1. rhombohedral LiLu$_2$FeO$_6$ (R$\bar{3}$, rhombohedral), parallel (FM) spin order: r2SCANh magnetization M 0.30 μB per atom
2. FeCu3Ni3 (R3m): GGA-PBEsol near-Fermi-level density of states (DOS, window half-width ≈ 0.2 eV) 0.931 states/eV per atom, electron spin polarization in an energy window around E$_F$ -55.60 %, maximum local spin moment 2.424 Bohr magnetons
3. Hf4WS4Se6 (P3m1): LDA (remark: doubtful: it includes the strain energy of another functional's geometry) heat of formation -1.24 eV/atom
4. hexagonal CePtSi (P6$_3$/mmc, hexagonal): r²SCAN stiffness matrix element C44 41.32 GPa, Poisson's ratio from the Hill-averaged bulk and shear moduli 0.347, polycrystalline longitudinal elastic wave velocity v$_l$ 4.258 km/s, transverse acoustic velocity v$_T$ in polycrystalline form 2.060 km/s, elastic Debye temperature θ$_D$ 251.8 K
5. VO$_2$(R): LDA magnetization M 0.32 μB per atom
6. LaAuGe (P63/mmc): r²SCAN near-Fermi-level density of states (DOS, window half-width ≈ 0.2 eV) 0.412 states/eV per atom
7. monoclinic Pb$_3$Sn$_3$Se$_4$Te$_2$ (C2/m, monoclinic), shear strain of +4.5% between the [010] and [001] directions: r²SCAN strain energy per atom 3.332 meV atom⁻¹, shear stress component 0.786 GPa
8. Pb4Sn3Te7 (R3m): HSE06 calculated E$_g$^dir 0.757 eV
9. monoclinic CaH$_4$O$_2$Br$_2$ (C2/m, monoclinic): GGA-PBEsol V/N 18.4 Å³ per atom
10. Np2Te5 (P42/nmc), +1.5% uniaxial strain along [110]: GGA-PBEsol (remark: doubtful: the k-mesh, or the interpolation on it, may be too coarse) magnetization M 0.92 μB per atom
11. triclinic C$_7$H$_{10}$O$_5$ (P1, triclinic), external pressure of 4 GPa: MACE-MPA-0+D3(BJ) (machine-learned potential) (remark: doubtful: it relaxed to a cell whose proportions differ from the given one's by over 8%) min. optical phonon freq. at Γ (imag. as negative) 88.13 cm-1
12. Sn3PtS7Te (R3m), +2% uniaxial strain along [0001]: r²SCAN V/N 24.7 Å³ per atom
13. triclinic Zn$_3$P$_2$O$_8$ (P$\bar{1}$, triclinic): GGA-PBEsol bulk modulus 81 GPa
14. trigonal Fe$_2$Ga$_2$O$_5$ (P$\bar{3}$m1, trigonal), alternating spin-up and spin-down (11$\bar{2}$0) planes: r2SCAN-L magnetization M 0.00 μB per atom
15. tetragonal CoNi (P4/nmm, tetragonal): GGA-PBEsol mass density 9.425 g/cm³, nearest-neighbor distance averaged over all atoms 2.441 Å, a-axis length 2.444 Å, lattice parameter c 6.942 Å, average nearest-neighbor distance at the 12-coordinate Ni site 2.452 Å
16. tetragonal MnNi$_6$In (P4/mmm, tetragonal): r²SCAN magnetization M 0.81 μB per atom
17. monoclinic IrPd$_2$NiSi$_4$ (Pm, monoclinic): SevenNet-l3i5 (machine-learned potential) Hill-averaged shear modulus G$_H$ 41.55 GPa, Hill-averaged Young's modulus 115.0 GPa, Poisson's ratio from the Hill-averaged bulk and shear moduli 0.384, polycrystalline longitudinal elastic wave velocity v$_l$ 5.136 km/s, transverse acoustic velocity v$_T$ in polycrystalline form 2.228 km/s, elastic Debye temperature θ$_D$ 308.8 K
18. orthorhombic In$_2$Au$_4$SbBi (Fmmm, orthorhombic): r²SCAN (remark: doubtful: it relaxed to a cell whose proportions differ from the given one's by over 8%) heat of formation -0.12 eV/atom
19. trigonal TiRuPt$_2$Si$_5$ (P3m1, trigonal): GGA-PBEsol (remark: doubtful: two programs disagree under PBEsol) refractive index n (λ = 193 nm) 2.003
20. trigonal HgMn$_3$Se$_3$Te (P3m1, trigonal), FM spin arrangement: r²SCAN a-axis length 4.323 Å, lattice parameter c 13.89 Å, mass density 5.394 g/cm³, nearest-neighbor distance averaged over all atoms 2.612 Å
21. cubic Zr$_3$TiO$_8$ (P$\bar{4}$3m, cubic), (001) plane strained biaxially by +1.2%: MACE-MPA-0 (machine-learned potential) strain energy per atom 3.836 meV atom⁻¹, mean in-plane stress σ$_∥$ (positive = tensile) 4.469 GPa
22. Co4PdFe (Pmm2): LDA Poisson's ratio from the Hill-averaged bulk and shear moduli 0.314, polycrystalline longitudinal elastic wave velocity v$_l$ 6.192 km/s, transverse acoustic velocity v$_T$ in polycrystalline form 3.227 km/s, elastic Debye temperature θ$_D$ 483.6 K
23. cubic In$_2$Ge$_2$S$_7$ (Fd$\bar{3}$m, cubic): SevenNet-0 (machine-learned potential) polycrystalline longitudinal elastic wave velocity v$_l$ 5.028 km/s, transverse acoustic velocity v$_T$ in polycrystalline form 2.100 km/s, elastic Debye temperature θ$_D$ 257.2 K
24. rhombohedral HgIrF$_6$ (R$\bar{3}$, rhombohedral): SevenNet-0 (machine-learned potential) heat of formation -1.44 eV/atom
25. MgGa2SnN4 (Pmm2): SevenNet-l3i5 (machine-learned potential) (remark: without LO-TO splitting) highest optical phonon frequency at Γ 680 cm-1
26. tetragonal CoPt$_6$In (P4/mmm, tetragonal), (001) plane strained biaxially by -1%: GGA-PBEsol (remark: not the ground state) strain energy per atom 2.497 meV atom⁻¹, mean in-plane stress σ$_∥$ (positive = tensile) -2.879 GPa
27. HfZrTiSiS8 (I-4): GGA-PBEsol (remark: doubtful) average electron effective mass 1.79 m0
28. orthorhombic PbHg$_3$SeTe$_3$ (Pmm2, orthorhombic): PBEsol+D3(BJ) calculated band-gap energy 0.41 eV
29. TiMo3 (Immm): r²SCAN a-axis length 3.163 Å, unit-cell edge length b 4.419 Å, lattice parameter c 8.967 Å, mass density 8.896 g/cm³, nearest-neighbor distance averaged over all atoms 2.699 Å
30. tetragonal CaIn$_2$Bi (P4/mmm, tetragonal): sX-LDA (remark: doubtful) Fermi-surface average of v$_F$ 7.762 10⁵ m/s
31. NpGa6 (P4/mmm): PET-OMat-S (machine-learned potential) V/N 30.4 Å³ per atom
32. Ca2Zr3O8 (C2/m): GGA-PBEsol (remark: doubtful) hole effective mass (harmonic mean over directions) 1.952 m0